Q: What does r²SCAN give for LiBC [Cmce]?
A: The density is 1.96 g/cc, the formation energy ΔE$_{cp}$ relative to the most competing phases is 205 meV per atom, the atomisation energy per atom is 5.37 eV/atom and the density of states at the Fermi energy is 0.01 per eV per atom.

Q: What does r²SCAN give for NdRuGe [P4/nmm]?
A: The density is 8.30 g/cc, the formation energy ΔE$_{cp}$ relative to the most competing phases is -32 meV per atom and the density of states at the Fermi energy is 0.79 per eV per atom.

Q: What does r2SCAN+rVV10 give for PtBr$_2$F$_2$ [P2$_1$/c, monoclinic]?
A: The magnetic moment is 0.00 μB per atom.

Q: What does r²SCAN give for BaLaZn$_2$Si$_2$ [P$\bar{3}$m1, trigonal]?
A: The density is 5.20 g/cc, the formation energy ΔE$_{cp}$ relative to the most competing phases is -1 meV per atom, the atomisation energy per atom is 3.64 eV/atom and the density of states at the Fermi energy is 0.57 per eV per atom.

Task: estimate the r²SCAN result for Y$_2$MnSi$_4$ [Amm2, orthorhombic].
Answer: magnetic moment 0.00 μB per atom

Task: estimate the r²SCAN result for a (11$\bar{2}$0)-oriented surface of rhombohedral NaNbO$_3$ [R3c, rhombohedral].
Answer: γ$_{surf}$ 1.12 J/m²

Task: estimate the HSE06, as a correction to r2SCAN+rVV10 result for a (0001)-oriented surface of WMoSe$_3$S [P$\bar{3}$m1, trigonal] (remark: about 0.8 eV less on a face of like energy).
Answer: HSE06 ionization potential of the most stable surface 5.58 eV and electron affinity (EA) from the HSE06 hybrid functional 4.60 eV

Task: estimate the r²SCAN result for a (0 1 0)-oriented surface of InAl$_4$N$_5$ [Cmc2$_1$, orthorhombic].
Answer: γ$_{surf}$ 2.15 J/m²

Task: estimate the r²SCAN result for La$_7$Se$_{10}$ [P$\bar{1}$, triclinic].
Answer: density 5.06 g/cc, formation energy ΔE$_{cp}$ relative to the most competing phases 80 meV per atom, atomisation energy per atom 5.36 eV/atom and density of states at the Fermi energy 0.34 per eV per atom

Q: What does r²SCAN give for Sr$_2$Dy$_2$Cu$_4$Mg$_2$S$_9$ [C2/m, monoclinic]?
A: The enthalpy of formation is -1.56 eV/atom.

Q: What does HSE give for K4Te2S [P42/mcm]?
A: The calculated min. direct gap is 1.99 eV.

Q: What does r2SCAN+U give for FeAsO$_4$·H$_2$O [C2/c, monoclinic]?
A: The site magnetic moment (max.) is 3.98 μB, the μ$_{0M}$ is 0.00 T and the energy change from FM to the most stable non-FM ordering is -19 meV per magnetic atom.

Q: What does vdW-DF-cx give for TaSeBr [C2/m, monoclinic] (non-spin-polarized)?
A: The volume is 23.0 Å³/atom.

Task: estimate the r²SCAN result for a (2 1 1)-oriented surface of BaHf$_6$N$_9$ [P2/m, monoclinic].
Answer: γ$_{surf}$ 0.82 J/m²

Q: What does r²SCAN give for NbAg$_2$ [Cmme, orthorhombic]?
A: The magnetic moment is 0.00 μB per atom.

Q: What does r2SCAN+U give for TlAl$_7$Cr$_8$Sb$_8$O$_{48}$ [Cmm2, orthorhombic] (remark: the magnetic order is undecided)?
A: The magnetic moment is 0.22 μB per atom.

Q: What does evGW0 give for pyrochlore Y$_2$Ge$_2$O$_7$?
A: The calculated electronic band gap is 6.10 eV.

Q: What does r²SCAN give for CaGaI$_3$ [Pnma, orthorhombic]?
A: The shear modulus G is 5 GPa and the Young's modulus is 13 GPa.

Q: What does r²SCAN give for Ba$_3$Ru$_2$O$_6$(O$_2$)$_3$ [C2/m, monoclinic]?
A: The site magnetic moment (max.) is 1.39 μB, the μ$_{0M}$ is 0.08 T and the energy change from FM to the most stable non-FM ordering is -193.3 meV per magnetic atom.

Task: estimate the r²SCAN result for TlRh$_2$O$_4$ [Pmmn, orthorhombic].
Answer: incompressibility 84 GPa

Q: What does r2SCAN+rVV10 give for HgHf2GeTe2 [P63/mmc] (face: (0 0 1))?
A: The mean surface energy of the equilibrium morphology is 0.47 J/m², the relative area of the most exposed facet family in the Wulff construction is 60 %, the flatness of the crystal's equilibrium form is 3.1, the elongation ratio of the Wulff shape is 1, the formation energy at a particle size of 5 nm is -0.573 eV/atom and the {0001} Wulff area fraction is 60 %.

Q: What does GGA-PBEsol give for a (0 0 1)-oriented surface of ZrIn$_{26}$ [I4/mmm, tetragonal]?
A: The γ$_{surf}$ is 0.44 J/m².

Task: estimate the r²SCAN result for ScV$_7$O$_{19}$ [P6$_3$mc, hexagonal].
Answer: enthalpy of formation -2.59 eV/atom

Q: What does r²SCAN give for Y$_2$WO$_6$ [P2$_1$2$_1$2$_1$, orthorhombic]?
A: The enthalpy of formation is -3.31 eV/atom.
As measured, Y2WO6 (P2/c) has a formation enthalpy of -2929 kJ/mol.

Task: estimate the GGA-PBEsol result for a (11$\bar{2}$0)-oriented surface of LaCo$_2$Al$_9$ [P6/mmm, hexagonal] (non-spin-polarized).
Answer: γ$_{surf}$ 1.52 J/m²

Q: What does r²SCAN give for ThTaN$_3$ [R3c, rhombohedral]?
A: The magnetic moment is 0.00 μB per atom.

Q: What does HSE give for Mg$_3$HgB$_6$O$_{13}$ [R3m, rhombohedral]?
A: The calculated electronic band gap is 4.79 eV.

Q: What does r²SCAN give for TiVC$_2$ [R$\bar{3}$m, rhombohedral]?
A: The density is 5.39 g/cc, the formation energy ΔE$_{cp}$ relative to the most competing phases is 25 meV per atom, the atomisation energy per atom is 6.91 eV/atom and the density of states at the Fermi energy is 0.40 per eV per atom.

Q: What does r²SCAN give for Ag$_3$Po$_2$ [P2$_1$/m, monoclinic]?
A: The incompressibility is 31 GPa.

Q: What does r2SCAN+rVV10 give for a (1 0 0)-oriented surface of SiTeS [P2$_1$/c, monoclinic]?
A: The γ$_{surf}$ is 0.13 J/m².

Q: What does HSE give for Rb27Li5Si32 [P1]?
A: The calculated electronic band gap is 2.06 eV.

Q: What does r²SCAN give for a (1 1 6)-oriented surface of Ac$_5$Ni$_6$Rh$_4$B$_{10}$C$_5$ [I4/mmm, tetragonal] (non-spin-polarized)?
A: The γ$_{surf}$ is 1.29 J/m².